Calculated properties

1. LiMnVP<sub>3</sub>O<sub>12</sub> in P-1, No. 2: r²SCAN+U magnitude of e²qQ/h at the Mn site 47.0 MHz, highest nuclear quadrupole resonance frequency of manganese 14.0 MHz, vanadium electric field gradient (V<sub>zz</sub>) -2.96 ×10²¹ V/m², vanadium electric field gradient (EFG) asymmetry parameter 0.72, magnitude of e²qQ/h at the V site 3.72 MHz, highest nuclear quadrupole resonance frequency of vanadium 0.753 MHz
2. NaCeBe2H8 in R-3: DFT (r2SCAN) magnitude of e²qQ/h at the Be site 0.576 MHz, highest nuclear quadrupole resonance frequency of beryllium 0.288 MHz
3. AlRhMnTi in I-4m2, No. 119: DFT (r2SCAN) magnitude of e²qQ/h at the Mn site 2.28 MHz, highest nuclear quadrupole resonance frequency of manganese 0.684 MHz, rhodium electric field gradient (V<sub>zz</sub>) 0.68 ×10²¹ V/m², rhodium electric field gradient (EFG) asymmetry parameter 0.00, aluminum electric field gradient (V<sub>zz</sub>) -0.38 ×10²¹ V/m², aluminum electric field gradient (EFG) asymmetry parameter 0.19
4. Cu<sub>2</sub>PtPd in Cmmm, No. 65: DFT (r2SCAN) magnitude of e²qQ/h at the Cu site 4.41 MHz, highest nuclear quadrupole resonance frequency of copper 2.26 MHz
5. SrSbO<sub>2</sub>Br in Cmcm, No. 63: DFT (r2SCAN) magnitude of e²qQ/h at the Sb site 373 MHz, highest nuclear quadrupole resonance frequency of antimony 111 MHz, oxygen electric field gradient (V<sub>zz</sub>) 6.29 ×10²¹ V/m², oxygen electric field gradient (EFG) asymmetry parameter 0.72, magnitude of e²qQ/h at the O site 3.89 MHz, highest nuclear quadrupole resonance frequency of oxygen 1.08 MHz
6. IOF3 in P212121: r²SCAN+rVV10 magnitude of e²qQ/h at the O site 10.6 MHz, highest nuclear quadrupole resonance frequency of oxygen 3.16 MHz
7. AlMnV<sub>6</sub> in Amm2, No. 38: DFT (r2SCAN) magnitude of e²qQ/h at the Al site 1.58 MHz, highest nuclear quadrupole resonance frequency of aluminum 0.475 MHz
8. InHgSBr in P3m1, No. 156: r²SCAN+rVV10 magnitude of e²qQ/h at the S site 9.16 MHz, highest nuclear quadrupole resonance frequency of sulfur 4.58 MHz, bromine electric field gradient (V<sub>zz</sub>) 2.52 ×10²¹ V/m², bromine electric field gradient (EFG) asymmetry parameter 0.00, magnitude of e²qQ/h at the Br site 18.8 MHz, highest nuclear quadrupole resonance frequency of bromine 9.41 MHz
9. YCuOS in Pmmn: DFT (r2SCAN) magnitude of e²qQ/h at the S site 1.93 MHz, highest nuclear quadrupole resonance frequency of sulfur 0.991 MHz
10. CoLiCsBr<sub>4</sub> in P2<sub>1</sub>/m, No. 11: r²SCAN+U+rVV10 magnitude of e²qQ/h at the Li site 0.011 MHz, highest nuclear quadrupole resonance frequency of lithium 0.006 MHz, cobalt electric field gradient (V<sub>zz</sub>) 0.65 ×10²¹ V/m², cobalt electric field gradient (EFG) asymmetry parameter 0.97, magnitude of e²qQ/h at the Co site 6.65 MHz, highest nuclear quadrupole resonance frequency of cobalt 1.28 MHz
11. Sc3Co2Ni in P4/mmm: DFT (r2SCAN) magnitude of e²qQ/h at the Ni site 3.01 MHz, highest nuclear quadrupole resonance frequency of nickel 1.51 MHz
12. AlPd<sub>3</sub>La<sub>2</sub>Si<sub>4</sub> in P-4m2, No. 115: DFT (r2SCAN) magnitude of e²qQ/h at the Al site 5.66 MHz, highest nuclear quadrupole resonance frequency of aluminum 1.70 MHz
13. Nb<sub>5</sub>TaTi<sub>2</sub> in I4/mmm, No. 139: DFT (r2SCAN) magnitude of e²qQ/h at the Ta site 376 MHz, highest nuclear quadrupole resonance frequency of tantalum 75.2 MHz
14. BiAcLaN in P4/nmm, No. 129: r²SCAN+rVV10 magnitude of e²qQ/h at the N site 0.587 MHz, highest nuclear quadrupole resonance frequency of nitrogen 0.440 MHz
15. Cu<sub>2</sub>GeTe<sub>3</sub> in Imm2, No. 44: r²SCAN+rVV10 magnitude of e²qQ/h at the Ge site 23.9 MHz, highest nuclear quadrupole resonance frequency of germanium 3.68 MHz
16. WNiCs<sub>2</sub>S<sub>4</sub> in Fddd, No. 70: r²SCAN+rVV10 magnitude of e²qQ/h at the S site 4.94 MHz, highest nuclear quadrupole resonance frequency of sulfur 2.57 MHz